Computed values

compound & symmetry & case & method & remark & result \\
\hline
intermetallic RuAl & Pm-3m & vacancy-mediated migration of In, at an Al lattice site with a paired Al vacancy, rich limits bounded by the pure elements or by spontaneously forming vacancies, no competing compounds included & r²SCAN & this method missed its lab check; a structure wasn't relaxed in its final electronic state; an upper bound; the vacancy wasn't relaxed in its final electronic state; diffusion in real samples may be far faster & Q with thermal equilibrium vacancies (Ru-rich limit) 5.51 eV; Q with thermal equilibrium vacancies (Al-rich limit) 6.94 eV \\
zero-bias junction of FE HfO2(001) (Pca2_1) with Ti-terminated TiN(111) on both sides & - & 8 cation planes thick, rock-salt TiN strained to fit the film, abrupt single-domain model, polarization counted from cubic fluorite, with 1 O added for each outermost cation at its top interface, polarized toward the top interface & r²SCAN+rVV10 & not checked against measurements & P⊥(mid-film)/P⊥(bulk) 95 % \\
monoclinic ZrO2 & P21/c & Y on Zr's site, charge 0, spin 1/2, about C1 symmetry, nucleus: O with 2 Zr at 2.17 to 2.19 Å and 1 Y at 2.37 Å, with the most spin & DD-PBE0 on HSE06 geometries & a lower, rearranged state exists & isotropic ¹⁷O hyperfine constant A_iso -38.9 MHz; A_dip(¹⁷O) (A∥ = A_iso + 2A_dip) -117 MHz; e²qQ/h for ¹⁷O -14.2 MHz; Voronoi spin population of the atom 0.793 electrons \\
diamond(111), with one H on each top C atom, after replacing 1.1 H per nm² by F & - & removal of one surface atom as CF(g), 0.88 nm^2 surface supercell & RPBE//r²SCAN+rVV10 & not checked against measurements; an upper bound & energy required for removal at the least strongly held site found, any ligands being taken from the surface 8.90 eV \\
MgZnSe2 & P-4m2 & Pt on Mg's site, an ordered alloy, in the growth that favours it most, with chemical potentials relative to the elements of -0.2 eV for Pt and -2.38 eV for Mg & r²SCAN+rVV10 with HSE06 band edges & the defect may not keep this charge in a larger cell; an unsure finite-size correction; not checked against measurements & defect formation energy of the +3 charge state for EF at the valence band edge 1.47 eV \\
2H-AlN & - & B(Al)-Zr(Al) complex, charge +1, atom: Zr with 5 N at 2.03 to 2.86 Å, part of the defect & PBEsol ΔSCF on r²SCAN geometries & such values missed their lab check, which had only other elements & Zr 3d XPS chemical shift vs. Zr on the Al site (q = +1) -0.02 eV \\
bare Si(100) slab with p(2×2) dimer buckling & - & Cl atom (in Cl3Mo; bonded to Mo, and to Si of the surface; one of 2 alike) of reacted MoCl5 (split into Cl3Mo (on Si) and 2 × Cl (on Si)), adsorbed at an areal density of 0.85/nm² & PBEsol ΔSCF on r²SCAN+rVV10 geometries & its lab check passed, but had no case like this; other products may be lower & binding energy Eb of the chlorine 2p3/2 level with respect to the vacuum level of the surface without adsorbates (calibrated to one measured line) 203.96 eV \\
the reaction WO2Cl2* → WO2Cl* + Cl* on Si-terminated tetragonal WSi2(112) precovered with 7.2 H per nm² & - & 1.24 nm² cell & optB88-vdW//rev-vdW-DF2 & the same calculation in rev-vdW-DF2 missed its lab check on clean surfaces' barriers; the layer rearranges into a higher form than its reference, and a lower one may exist; the saddle has no imaginary mode on a rigid slab & activation barrier relative to the adsorbed reactant 0.70 eV \\